The (0001) surface plane of HfCu$_2$P$_2$ [P-3m1] (18.2 Å thick film) was studied in LDA, where its DOS within ~0.2 eV of E$_F$ equals 0.153 states/eV per atom.
Experiment gives HgTe (F-43m) an ionisation energy of 5.5 eV (photoelectric threshold). The (110) surface of HgTe [F-43m] (9.2 Å film) was studied in r2SCAN, where its valence band maximum below the vacuum level equals 5.13 eV.
Within r2SCAN, GaPdLi$_2$ [F-43m] is found to have a computed bandgap energy of 0.00 eV.
The neutral point defect v$_{Pt}$ in ZnAgPt$_2$ [Pmmm] (32-atom supercell at +1% (100) epitaxial strain, {100} in tetragonal indexing) was studied in r2SCAN, where its DOS within ~0.4 eV of E$_F$ equals 0.350 states/eV per atom.